Calculated properties

DFT-r2SCAN run on CuH3NCl (I213), neutral H vacancy, 48-atom cell finished: net spin moment of the cell = 1 μB, largest spin moment on one atom = 0.432 μB
HSE06+D3(BJ) run on Ga8Te4Se3S (P1), Cd substituting for Ga (site 3 of 8), 1 in 16 (remark: doubtful) finished: net spin moment of the cell = 0.500 μB, largest spin moment on one atom = 0.059 μB
SCAN+rVV10 run on zincblende BeO, point defect Cl_O, 1 in 27 (remark: doubtful) finished: net spin moment of the cell = 0.407 μB, largest spin moment on one atom = 0.011 μB
DFT (LDA) run on 2H-VSe2 (P63/mmc), neutral point defect O_i, 24-atom cell (remark: doubtful: the moment doesn't fit the electron count, so bands are partly filled on this k-mesh) finished: net spin moment of the cell = 5.36 μB, largest spin moment on one atom = 1.111 μB
mBJ run on Mg2ZnO3 (magnesium zinc oxide) (P-3m1), neutral point defect V_Zn, 24-atom cell finished: net spin moment of the cell = 2 μB, largest spin moment on one atom = 0.268 μB
HLE17 run on ScTlIn2Cl6 (scandium thallium indium chloride) (R3), point defect Zn_Tl, 1 in 4 finished: net spin moment of the cell = 0.993 μB, largest spin moment on one atom = 0.270 μB
DFT (LDA) run on KFeCr2O8 (potassium iron chromium oxide) (C2/m), neutral point defect Fe_Cr, 36-atom cell (remark: not the ground state; doubtful: the moment doesn't fit the electron count, so bands are partly filled on this k-mesh) finished: net spin moment of the cell = 16.79 μB, largest spin moment on one atom = 3.919 μB
DFT-PBEsol run on Cu3P2O8 (R3), point defect As_P (site 1 of 2), 1 in 4 (remark: not the ground state) finished: net spin moment of the cell = 6 μB, largest spin moment on one atom = 0.622 μB
DFT-r2SCAN run on Al2SiO5 (Pnnm), Ni substituting for Al (6-fold site), 1 in 8 finished: net spin moment of the cell = 1 μB, largest spin moment on one atom = 0.908 μB
WC run on Si2CN4 (Pc), Mg substituting for Si, 1 in 8 finished: net spin moment of the cell = 2 μB, largest spin moment on one atom = 0.287 μB
DFT-HSE06 run on SrCoZnP (P4/nmm), neutral P vacancy, 32-atom cell (remark: doubtful) finished: net spin moment of the cell = 9.726 μB
DFT-PBEsol run on orthorhombic LaScO3, point defect P_O (5-fold site), 4.17% P finished: net spin moment of the cell = 1 μB, largest spin moment on one atom = 0.404 μB
MS1 run on Ge2SnF8 (C2/m), S substituting for F (site 3 of 3), 1 in 24 finished: net spin moment of the cell = 1 μB, largest spin moment on one atom = 0.307 μB
DSH run on Ca2Ta2O7 (calcium tantalum oxide) (Fd-3m), point defect Gd_Ca, 1 in 8 finished: net spin moment of the cell = 6 μB, largest spin moment on one atom = 6.970 μB
r²SCAN+D3(BJ) run on CuInAl4O8 (F-43m), neutral Cu vacancy, 56-atom cell finished: net spin moment of the cell = 1 μB, largest spin moment on one atom = 0.275 μB
DFT-r2SCAN run on chalcopyrite MgSiP2 (I-42d), point defect Cu_Mg, 1 in 16 finished: net spin moment of the cell = 1 μB, largest spin moment on one atom = 0.254 μB